First-principles data

* Nb4Ru4Ir (space group I4/mmm): r2SCAN nearest neighbours (Nb–Ir) 2.63 Å, nearest neighbours (Nb–Ru) 2.71 Å
* ZrPdAs (space group P-62m): r2SCAN electrons per atom (filled shells, Zr 4d) 3.1, band centre from the Fermi level (filled shells, Zr 4d) -2.89 eV, electrons per atom (filled shells, Pd 4d) 9.2, band centre from the Fermi level (filled shells, Pd 4d) -4.02 eV, electrons per atom (filled shells, As 4s) 1.5, band centre from the Fermi level (filled shells, As 4s) -12.65 eV
* AcOsSi2 (space group P2_1/m): r2SCAN absorption of a small sphere in water (400 to 700 nm) 13 μm²/μm³, absorption of a small sphere in water (700 to 1350 nm) 6.0 μm²/μm³
* Cs2CeGdS4 (space group P-3m1): r2SCAN+rVV10 net moment 0.00 μB per atom
* SrLa3Te4 (space group Cmmm): r2SCAN+rVV10 states at Fermi level with spin-orbit coupling 0.56 per eV per atom
* NaLiTlCl3 (space group P2_1/m): r2SCAN+rVV10 computed band gap 4.50 eV
* Ba2ScP2 (space group Ibam): r2SCAN+rVV10 mean interband ε2 from 800 to 2500 nm 6.8
* Cs2NaTlBi2 (space group Ibam): r2SCAN+rVV10 hole mass (along a) 0.27 m_e, hole mass (along c) 0.69 m_e, hole mass (along b) 3.2 m_e
* BaSrTe2 (space group P4/mmm): HSE06 computed least direct gap 2.35 eV, computed band gap with spin-orbit coupling 2.05 eV, computed least direct gap with spin-orbit coupling 2.05 eV
* Sr2RuH6 (space group Fm-3m): r2SCAN electron density of states mass 1.6 m_e, effective density of conduction states at 300 K 4.9e+19 per cm³, distance to the next conduction band 1.34 eV, hole mass 22 m_e, hole density of states mass 36 m_e, effective density of valence states at 300 K 5.5e+21 per cm³
* Cs2SnO12H6 (space group P-3): HSE06 computed least direct gap 4.91 eV, computed band gap with spin-orbit coupling 4.90 eV, computed least direct gap with spin-orbit coupling 4.91 eV
* RhIr5 (space group P4/mmm): r2SCAN absorption of a small sphere in water (400 to 700 nm) 6.7 μm²/μm³, absorption of a small sphere in water (700 to 1350 nm) 1.8 μm²/μm³
* HfTaSnC (space group P-3m1): r2SCAN energy of formation -0.61 eV per atom
* LaPd4Bi4 (space group I4/m): r2SCAN+rVV10 elastic constant (C11) 86.1 GPa, elastic constant (C12) 46.0 GPa, elastic constant (C13) 61.0 GPa, elastic constant (C33) 116 GPa, elastic constant (C44) 18.6 GPa, elastic constant (C66) 28.4 GPa
* Mg2NiGa8 (space group P4/mmm): r2SCAN mean Bader charge (Mg) 1.60 e, mean Bader charge (Ni) -0.57 e, mean Bader charge (Ga) -0.33 e
* LaPd2ZnAl (space group I-4m2): r2SCAN field gradient Vzz (La) 6.99 ×10²¹ V/m², field gradient's asymmetry (La) 0.00, quadrupole coupling size (La) 34.8 MHz, highest NQR line (La) 7.46 MHz, field gradient Vzz (Pd) -5.37 ×10²¹ V/m², field gradient's asymmetry (Pd) 0.46
* C10H28Cl4N4O4 (space group P-1): r2SCAN+rVV10 shifted to the HSE06 gap refractive index at long wavelengths 1.60, electronic permittivity 2.57, refractive index at 589 nm 1.62, birefringence at long wavelengths 0.025, birefringence at 589 nm 0.026, Abbe number 62
* HgZn2In2Cl6 (space group P-1): r2SCAN+rVV10 electrons per atom (filled shells, In 5p) 1.0, electrons per atom (filled shells, Cl 3p) 5.6, band centre from the valence band top (filled shells, Cl 3p) -3.69 eV
* CaSn4 (space group Imma): r2SCAN plasma frequency 5.56 eV, rms Fermi velocity 8.47 ×10⁵ m/s, resistivity times mean free path 14.5 ×10⁻¹⁶ Ω m², lowest plasma frequency 3.83 eV, highest plasma frequency 6.27 eV, resistivity times mean free path along best axis 11.9 ×10⁻¹⁶ Ω m²
* C28H28CdCl2N8 (space group P-1): r2SCAN+rVV10 electrons per atom (filled shells, H 1s) 0.7, band centre from the valence band top (filled shells, H 1s) -5.81 eV, electrons per atom (filled shells, Cl 3p) 5.7, band centre from the valence band top (filled shells, Cl 3p) -0.64 eV
* BiMg2ScO6 (space group R3): r2SCAN energy of formation -2.49 eV per atom
* LaCm3O4Br4 (space group Amm2): r2SCAN+rVV10 electrons per atom (filled shells, Cm 5f) 7.1, band centre from the valence band top (filled shells, Cm 5f) -0.98 eV, electrons per atom (filled shells, O 2p) 4.7, band centre from the valence band top (filled shells, O 2p) -2.34 eV, electrons per atom (filled shells, Br 4p) 5.4, band centre from the valence band top (filled shells, Br 4p) -2.02 eV
* Ba4Bi3ScO12 (space group Im-3m): r2SCAN mean Bader basin volume (Ba) 23.6 Å³, mean Bader basin volume (Bi) 13.2 Å³, mean Bader basin volume (Sc) 8.5 Å³, mean Bader basin volume (O) 14.4 Å³
* Sc2Co3Ga4 (space group Fmmm): r2SCAN field gradient Vzz (Sc) -0.98 ×10²¹ V/m², field gradient's asymmetry (Sc) 0.54, quadrupole coupling size (Sc) 5.22 MHz, highest NQR line (Sc) 1.09 MHz, field gradient Vzz (Ga) -7.23 ×10²¹ V/m², field gradient's asymmetry (Ga) 0.77